Computed values

P2O2Cl2F2 [P21/m] by r2SCAN+rVV10 → theoretical density 2.23 g/cc, cohesive energy of the solid 4.02 eV atom⁻¹
LuNiGe3 [Cmmm] by r²SCAN → theoretical density 8.66 g/cc, signed distance to the hull of all other phases (positive above) 6 meV/atom, cohesive energy of the solid 4.65 eV atom⁻¹, density of states at the Fermi level 0.25 per eV per atom